crystal & symmetry & system & functional & work function φ [eV] \\
\hline
Fe1 Pt2 & I4/mmm & (101) surface plane, 13.2 Å thin film & MS1 & 4.91 \\
ScHfIrCu & F-43m & (110) surface, 11.4 Å film & vdW-DF-cx & 3.39 \\
ThCr2Si2-type RbCo2Se2 & I4/mmm & (101) surface, 11.0 Å film & r2SCAN meta-GGA & 4.15 \\
In5 Pt1 Y3 & P-62m & (10-10) surface plane, 6.4 Å thin film & DFT-LDA & 3.48 \\